crystal & symmetry & method & result & experiment \\
\hline
RbScO2 & R-3m & r2SCAN & ρ 4.60 g/cc; signed distance to the hull of all other phases (positive above) -24 meV per atom; energy of cohesion 5.55 eV/atom & - \\
NOF & P2$_{1}$2$_{1}$2$_{1}$, no. 19 & r²SCAN+rVV10 & ρ 2.03 g/cc; signed distance to the hull of all other phases (positive above) -14 meV per atom; energy of cohesion 3.35 eV/atom & NOF (solid): density 1.719 g/cm³ (solid, below melting point) \\
CaNaSbO$_{4}$ & Pbcn, no. 60 & r2SCAN & elastic shear modulus 37 GPa; tensile modulus 99 GPa & - \\
TaCe$_{6}$N$_{8}$ & Fm$\bar{3}$m, no. 225 & r2SCAN & site magnetic moment (max.) 0.59 Bohr magnetons; magnetization 0.20 T; magnitude of the spin polarization at the Fermi level 74 %; energy by which FM order is favored over the best competing order 8 meV per magnetic atom & - \\